First-principles data

hexagonal Ni2SbTe2 (space group P6_3/mmc)
functional: DFT (r2SCAN)
width of the hyperbolic range of photon energy: 0.00 eV
chroma C*: 0.0
lightness L*: 80
redness a*: 0.00
yellowness b*: 0.0
least plasma energy over polarisations: 2.01 eV

trigonal CaMg2Hg6 (space group P-3m1)
functional: DFT (PBEsol)
theoretical band gap: 0.00 eV

orthorhombic K2BaTiO4 (space group Pnma)
functional: HSE06+D3
formation energy: -2.55 eV/atom

orthorhombic SnAs2 (space group Pnma)
functional: DFT (r2SCAN)
density: 5.52 g/cm³
energy above competing phases: 15 meV/atom
cohesive energy: 3.04 eV/atom

orthorhombic GdYAl2O6 (space group Pmn2_1)
functional: DFT (r2SCAN)
remark: the magnetic order is undecided
largest atomic moment: 6.86 μB
magnetisation: 0.79 T
lead of parallel spins over the best other order: 0.0 meV per magnetic atom

orthorhombic SrLaAuTe3 (space group Pnma)
functional: DFT (r2SCAN)
theoretical band gap: 1.20 eV

orthorhombic Na3Au5S4 (space group Ccce)
functional: DFT (r2SCAN)
shear modulus: 9 GPa
Young's modulus: 26 GPa

InGaO3 (space group R-3), temperature: 300, bands: hse06, carriers: electrons, doping: 19
functional: strained cells' levels (r2SCAN, without spin-orbit coupling)
electrons' deformation potential: 7.5 eV

ScHTe (space group P-6m2)
functional: hybrid DFT (HSE06)
theoretical least direct gap: 1.19 eV

tetragonal Ti2InN (space group P4/nmm)
functional: DFT (r2SCAN)
formation energy: -1.06 eV/atom

trigonal ScHf4Ag2B8(0001) slab (space group P3m1)
functional: DFT (r2SCAN)
surface energy: 0.88 J/m2

ScIn3Ti2Se10 (space group C2/m)
functional: r2SCAN+rVV10
volume: 24.4 Å³/atom

orthorhombic HfGe (space group Cmcm)
functional: DFT (r2SCAN)
bulk modulus: 136 GPa

MgZn7Te8 (space group F-43m)
functional: r2SCAN+rVV10
shear modulus: 23 GPa
Young's modulus: 59 GPa

hexagonal NaTi2Cl9 (space group P6_3/m)
functional: r2SCAN+U+rVV10
theoretical band gap: 2.47 eV

Ba2Cd(BO3)2 (space group Ccce)
functional: r2SCAN0
theoretical least direct gap: 5.75 eV
density: 4.68 g/cm³
energy above competing phases: 93 meV/atom

monoclinic BaZnF4 (space group P2_1/c)
functional: DFT (r2SCAN)
bulk modulus: 65 GPa

rhombohedral MnZnAl3Sb3Te2 (space group R3m), gap: HSE06, wavelength: 248, thickness: 500
functional: r2SCAN+rVV10
theoretical Kane energy of the transition across the least direct gap: 0.05 eV

monoclinic Sn3W2O9 (space group P2_1/c)
functional: DFT (r2SCAN)
volume: 19.2 Å³/atom

Lu2MoO6 (space group C2/c), temperature: 300
functional: Boltzmann equation in the hybrid HSE06
mean lattice thermal conductivity at 300 K by the Boltzmann equation in HSE06: 2.40 W/(m K)
lattice thermal conductivity in its worst direction at 300 K by the Boltzmann equation in HSE06: 2.10 W/(m K)
ratio of the best direction's lattice thermal conductivity to the worst's at 300 K by the Boltzmann equation in HSE06: 1.36
mean width of the phonons, as a share of their frequency, at 300 K by the Boltzmann equation in HSE06: 2.67 %
share of the lattice thermal conductivity that is tunnelling between modes at 300 K by the Boltzmann equation in HSE06: 22.95 %

trigonal CuSiPS (space group P3m1)
functional: r2SCAN+rVV10
volume: 17.5 Å³/atom

tetragonal Y4BiMgSe4 (space group I4/m)
functional: r2SCAN+rVV10, from the optical spectrum
plasma energy of the free electrons: 4.01 eV

orthorhombic Li2HgSiSe4 (space group Pmn2_1)
functional: r2SCAN+rVV10
shear modulus: 15 GPa
Young's modulus: 39 GPa

rhombohedral CaZr4(PO4)6 (space group R-3)
functional: DFT (r2SCAN)
lattice thermal conductivity along a at 300 K by the Boltzmann equation in r2SCAN: 1.40 W/(m K)
lattice thermal conductivity along b at 300 K by the Boltzmann equation in r2SCAN: 1.40 W/(m K)
lattice thermal conductivity along c at 300 K by the Boltzmann equation in r2SCAN: 1.08 W/(m K)
free path beyond which half of the heat is carried at 300 K by the Boltzmann equation in r2SCAN: 3.1 nm
mean lattice thermal conductivity with one isotope of each element at 300 K by the Boltzmann equation in r2SCAN: 1.29 W/(m K)
share of the heat-carrying phonons' scattering that is by four-phonon collisions at 300 K by the Boltzmann equation in r2SCAN: 31.0 %